First-principles data

compound, symmetry, case, functional, remark, result
rock salt AlN with Nd on 8.33% of the cation sites, -, "stress-free, one quasi-random Al44Nd4N48 cell", HSE06 on r2SCAN+rVV10 geometries, this method missed its lab check; 4f levels left out, calculated band gap (counting any defect levels) 3.5 eV
a regular Si-Si bond near the interface of SiO2 on Si(001) (model 3), -, "1.6 Å into the Si from interface 1, total charge +1, reaction: Si-H-Si → Si-Si + H on a nearby anion", r2SCAN meta-GGA, one path at one site in one model; the products have a lower arrangement; only H's modes are counted; not checked against measurements, "ΔZPE of the forward barrier for H -0.082 eV; zero-point correction to the forward migration or reaction barrier for ²H -0.058 eV; zero-point shift of the backward barrier, protium -0.176 eV; change in reverse barrier height due to zero-point energy, D case -0.124 eV; zero-point vibrational energy (ZPVE) correction to the energy of reaction, with H 0.093 eV; reaction-energy shift from zero-point motion for ²H 0.066 eV"
surface decomposition of CH3CH(CH3)CH3* to CH3C(CH3)CH3* + H* on the Si termination of tetragonal-phase WSi2(112), -, -, harmonic transition-state theory on RPBE//rev-vdW-DF2, -, "common logarithm of the rate constant of the back reaction in s⁻¹ per site, at 300 °C and unit coverages -5.7; log10 of the reactive sticking coefficient at 300 °C -18.7"
reaction (MeCp)* + O* → cyclo[C(CH2)CHCHCHCH]* + OH* on Rh(111), -, -, RPBE//rev-vdW-DF2, not checked against measurements, energy of reaction with all species adsorbed separately 0.09 eV
pair of neutral Te and Hf atoms in vacuum, -, in the lowest electronic state located, scalar-relativistic r2SCAN, -, energy separation of the two lowest-lying electronic configurations found at an internuclear distance of 1.4 Å 0.78 eV; energy separation of the two lowest-lying electronic configurations found at an internuclear distance of 1.5 Å 0.12 eV; energy separation of the two lowest-lying electronic configurations found at an internuclear distance of 1.6 Å 0.18 eV; energy separation of the two lowest-lying electronic configurations found at an internuclear distance of 1.8 Å 0.19 eV; energy separation of the two lowest-lying electronic configurations found at an internuclear distance of 2 Å 0.30 eV; energy separation of the two lowest-lying electronic configurations found at an internuclear distance of 2.2 Å 0.31 eV
gas-phase reaction CH3CHNH → CH3CN + H2, -, -, RPBE//PBE0-D3(BJ), not checked against measurements, molar enthalpy of reaction at 298 K 28.8 kJ/mol
amorphous Si3N4 with 4.3 NH2 and 4.3 NH per 100 Å² of surface, -, "reaction N-H* + HfCp(NMe2)3 → N-Hf(C5H5)(NMe2)2* + HNMe2 (HfCp(NMe2)3 = (cyclopentadienyl)tris(dimethylamido)hafnium) at a full inhibitor layer of 2,2,6,6-tetramethyl-3,5-heptanedione (enol) (bound by Hthd + NH2* → C11H19O2* + NH3; 1.7 per nm²), supercell area 1.16 nm², p_gas = 10 Pa", transition-state theory on rev-vdW-DF2//r2SCAN+rVV10, "not checked against measurements; from a constrained structure, not a true saddle; its edge-sharing tetrahedra may be unusually reactive; one patch of a glass that a learned potential made; the slab has a lower form; with estimated vibrations", Arrhenius activation energy for reaction from the adsorbed state (250 °C) 7.44 eV; log10 of the forward rate constant from the adsorbed state (s⁻¹) at 250 °C -60.7; log10 of the reaction probability per surface collision at 250 °C -74.4
cubic ruthenium aluminide, No. 221, pure shear stress on the (123) plane in the [-1-11] direction, r2SCAN meta-GGA, past the first instability in r2SCAN, strain perpendicular to the slip plane at a shear strain of 21% 3.0 %; strain perpendicular to the slip plane at a shear strain of 24.5% 3.6 %; strain perpendicular to the slip plane at a shear strain of 26.2% 4.0 %; strain perpendicular to the slip plane at a shear strain of 28% 4.4 %